[PBEsol on r²SCAN geometries] clean TiN(100) surface after addition of 22.4 H/nm², recoil ejection of NH3 from the surface, T = 0 K, supercell area 0.71 nm², outward normal recoil of the whole NH3 species, with its N atom 0.64 Å deeper than the topmost atom and 1 N–Ti bond to the surface (remark: not checked against measurements): rigid separation energy of neutral NH3 from the surface (no atoms relaxed) = 1.27 eV
[HSE06 hybrid DFT] HfO2 in Pca2_1, fluorine–titanium complex (F_O–Ti_Hf), charge +2, spin 1/2, on the O site with 3 Hf at a mean 2.10 Å, about C1 symmetry, nucleus: O with 1 Ti at 2.10 Å, 2 Hf at 2.16 to 2.33 Å and 1 O at 2.23 Å, with the most spin (remark: the electron may be partly the host's own): ¹⁷O isotropic hyperfine coupling constant = -62.4 MHz, uniaxial hyperfine constant b of the oxygen-17 nucleus (A∥ = a + 2b) = -93.4 MHz, nuclear quadrupole coupling constant of ¹⁷O = -8.65 MHz, asymmetry parameter η = 0.11, Voronoi atomic spin population ρ = 0.595 electrons, s-orbital spin population in the atom's PAW sphere = 0.012 electrons